DFT results

| formula | symmetry | system | functional | remark | result |
|---|---|---|---|---|---|
| Mg3ZnS4 | P3m1 | - | MACE-MPA-0 (machine-learned potential) | - | cell volume per atom 22 A^3/atom |
| Pb3Ge5 | P3m1 | - | PET-OMat-S (machine-learned potential) | doubtful: it relaxed to a cell whose proportions differ from the given one's by over 8% | elastic modulus C44 12.63 GPa |
| O8PPb3Ta | R3m, #160 | - | vdW-DF-cx | - | calculated smallest direct gap 2.844 eV |
| ZrWS4 | P2/m | - | HSE06 hybrid DFT | - | calculated band gap 0.0 eV |
| CoFe2Ni | Pmmm, #47 | (100)-plane biaxial strain: +3% | MACE-MPA-0 (machine-learned potential) | - | cell volume per atom 12 A^3/atom |
| Al2BaO6Sn | P4/mmm, #123 | - | DFT (PBEsol) | - | cell volume per atom 11 A^3/atom |
| cubic elpasolite CLLB | - | - | DFT-LDA | - | cell volume per atom 33 A^3/atom |
| ordered ZnSe0.5Te0.5 | P2, #3 | - | DFT (PBEsol) | - | formation enthalpy -0.4 eV per atom |
| Fe2AsSb | Amm2 | +3% biaxial strain in the (001) plane, other dimensions held | DFT (PBEsol) | - | magnetic moment per atom 0.6 μB per atom |
| ordered Mg0.25Cd0.25Zn0.5S | P3m1, #156 | uniaxial [11-20] strain of -1.5% | PBE+D3(BJ)+U | - | effective mass of electrons 0.20 mₑ |
| Co3FeMnNi3 | P-4m2, #115 | (001)-plane biaxial strain: -3% | DFT (PBEsol) | - | cell volume per atom 10 A^3/atom |
| ordered ZnS0.4Se0.2Te0.4 | R3m, #160 | - | DFT-LDA | - | formation enthalpy -0.5 eV per atom |
| ordered Sn1.5Ge0.5SiN4 | Pm, #6 | (001)-plane biaxial strain: +1.2% | DFT (PBEsol) | - | maximum distance from Sn to its first-shell neighbors 2.111 Å; out-of-plane strain normal to (001) -0.901 % |
| Ge2MoSi4W2 | Cm, #8 | uniaxial [010] strain of -3% | DFT (PBEsol) | - | a-axis length 8.609 Å; unit cell dimension b 3.135 Å; unit cell dimension c 9.805 Å; volumetric mass density 9.782 g/cc; mean nearest-neighbor separation 2.589 Å; shortest Ge–X distance (X in the first shell) 2.627 Å |
| ordered ScIn0.5Ga0.5O3 | P-6m2, #187 | - | r2SCAN meta-GGA | - | effective mass of electrons 0.43 mₑ |
| TiRuIrAl | P4mm | - | MACE-MPA-0 (machine-learned potential) | - | lowest zone-center optical phonon frequency (negative if imaginary) 130.2 cm^-1 |